Computed values

Formula; Symmetry; System; Functional; Remark; γ_surf [J/m^2]; experiment
rhombohedral Hf2Zr2CN3; R3m; (11-20) slab, 4.8 Å film; DFT-PBE; doubtful: it includes the strain energy of another functional's geometry; 3.07; -
hexagonal molybdenum phosphide; P-6m2; (11-20) slab, 8.0 Å film; DFT-PBE; doubtful: it includes the strain energy of another functional's geometry; 2.41; -
CoNi2Cu2; I4/mmm; (110) surface, 7.0 Å film; DFT-PBEsol; -; 2.38; -
aluminum nitride; -; (10-10) slab, 10.8 Å film; PBEsol+D3(BJ); doubtful: it includes the strain energy of another functional's geometry; 2.72; -
rutile TiO2; P42/mnm; (100) surface, 4.6 Å film; DFT (LDA); doubtful: it includes the strain energy of another functional's geometry; 1.06; TiO2 (rutile, P42/mnm): mean surface energy 2.2 J/m² (anhydrous surface)
orthorhombic CaHgF4; Cmmm; (010) slab, 11.1 Å film; DFT-PBEsol; -; 0.42; -
niningerite (magnesium sulfide); -; (001) slab, 15.5 Å film; PET-OMat-S (machine-learned potential); -; 0.39; -
orthorhombic hafnium disilicide; Fddd; (100) slab, 3.8 Å film; PET-MAD-S 1.6 (machine-learned potential); -; 1.87; -
trigonal TiW2; P-3m1; (11-20) slab, 11.1 Å film; PW91; doubtful: it includes the strain energy of another functional's geometry; 2.58; -
cubic MoNiSi; F-43m; (110) slab, 5.9 Å film; PET-OMat-S (machine-learned potential); -; 1.66; -
tetragonal CeNi2SiGe; I4mm; (100) slab, 4.1 Å film; DFT-r2SCAN; doubtful: it includes the strain energy of another functional's geometry; 1.59; -
monoclinic Sc2AlN3; C2/c; (010) slab, 4.6 Å film; PET-OMat-S (machine-learned potential); -; 2.69; -
hexagonal CoCu; P63/mmc; (10-10) slab, 6.4 Å film; SevenNet-0 (machine-learned potential); -; 1.64; -
In3AsSb2; Imm2; (100) surface, 6.9 Å film; DFT-PBE; -; 0.40; -
trigonal Te; P3121; (0001) surface, 11.9 Å film; PET-OMat-S (machine-learned potential); -; 0.32; -
trigonal ordered Ga0.5Al0.5N; P3m1; (11-20) slab, 6.3 Å film; DFT-PBE; -; 1.87; -
orthorhombic TiTaSi4; Amm2; (010) slab, 3.6 Å film; DFT-PBE; -; 1.97; -
zinc-blende cadmium sulfide; F-43m; (110) slab, 4.2 Å film; PW91; doubtful: it includes the strain energy of another functional's geometry; 0.37; -
MgCuSe2; Pmn21; (100) surface, 8.0 Å film; DFT-PBEsol; -; 0.37; -
hexagonal TiPdGe; P-62m; (10-10) slab, 15.4 Å film; DFT-PBE; -; 1.71; -
monoclinic In2GaAlSb4; Cm; (010) slab, 9.1 Å film; PW91; doubtful: it includes the strain energy of another functional's geometry; 0.43; -
monoclinic ordered Cd0.75Zn0.25Te; Cm; (010) slab, 9.0 Å film; DFT-r2SCAN; doubtful: it includes the strain energy of another functional's geometry; 0.22; -
Cs3HF2; Immm; (001) surface, 19.2 Å film; SevenNet-l3i5 (machine-learned potential); -; 0.22; -
monoclinic AgAl3; C2/m; (100) slab, 4.8 Å film; DFT-PBE; -; 0.72; -
Co; Fm-3m; (111) surface, 16.2 Å film; DFT (LDA); doubtful: it includes the strain energy of another functional's geometry; 2.62; Co (Fm-3m): mean surface energy 2.282 J/m² (high temperature, near melting point)
L11 NiCu; -; (11-20) slab, 4.9 Å film; DFT-PBEsol; -; 2.43; -
Au3Zn; Pm-3m; (111) surface, 11.6 Å film; DFT-PBEsol; -; 0.94; -
hexagonal cesium calcium bromide; P63/mmc; (10-10) slab, 6.7 Å film; MACE-MPA-0 (machine-learned potential); -; 0.07; -
monoclinic ordered AlP0.5As0.5; Cm; (010) slab, 17.9 Å film; DFT-PBE; -; 0.80; -
rhombohedral CdCoTe2; R3m; (11-20) slab, 6.4 Å film; DFT-PBEsol; not the ground state; 0.28; -
Pt; Fm-3m; (001) surface, 6.0 Å film; MACE-MPA-0 (machine-learned potential); -; 1.94; Pt (Fm-3m): mean surface energy 2.28 J/m² (solid at melting point)
α-aluminum fluoride; R-3c; (10-10) slab, 5.7 Å film; DFT-PBE; doubtful: it includes the strain energy of another functional's geometry; 0.81; -